First-principles data

PET-OMat-S (machine-learned potential) run on orthorhombic NbSi₈W₃ (Immm) finished: lowest Γ-point phonon frequency excluding acoustic modes (imaginary reported as negative) = 145.6 cm^-1
GGA-PBEsol run on Pb2SbCl (P3m1) finished: lowest Γ-point phonon frequency excluding acoustic modes (imaginary reported as negative) = 49.25 cm^-1